| compound | space group | case | method | remark | formation energy with Fermi level in mid gap [eV] |
|---|---|---|---|---|---|
| MoS2 | P63/mmc | Ta on Mo's site, in the growth that favours it most | r2SCAN+rVV10 with HSE06 band edges | further charges may be stable; The perfect crystal gains by a distortion that a defect or a carrier set off in another calculation, so it is probably unstable at 0 K, and these numbers are for the undistorted form | -0.13 |
| rhombohedral tellurium trioxide | R-3c | substitutional F on the O site, equilibrated with the crystal's decomposition phases | r2SCAN with HSE06 band edges | further charges may be stable | -0.23 |
| monoclinic aluminium niobate | C2/m | substitutional Ti on the Nb site, at the chemical potential limit most favorable to the defect | r2SCAN with HSE06 band edges | further charges may be stable | 0.65 |
| monoclinic Cd3O2S | Cc | substitutional Mn on the Cd site, 4a site (0.06, 0.23, 0.51), most favorable growth conditions for the defect | r2SCAN with HSE06 band edges | - | 0.03 |
| CaSc2TiO6 | R3 | Mn on Sc's site, site 3a at 0 0 0.22, in the growth that favours it most | r2SCAN with HSE06 band edges | further charges may be stable | 0.06 |
| HoTaO4 | C2/c | Zr on Ho's site, in the growth that favours it most | r2SCAN with HSE06 band edges | further charges may be stable | -1.04 |
| orthorhombic Ca2Al2Sn2O9 | Pbcn | substitutional Si on the Al site, at the chemical potential limit most favorable to the defect | r2SCAN with HSE06 band edges | further charges may be stable | -0.89 |
| rhombohedral HfNb3O6 | R-3 | substitutional S on the O site, Wyckoff site 18f, x = 0.02, y = 0.2, z = 0.67, optimal growth conditions for forming this defect | r2SCAN with HSE06 band edges | further charges may be stable | 1.25 |